Calculated properties

r2SCAN gives NbBe2C2 [P63/mmc] a total magnetic moment per atom of 0.00 μB/atom.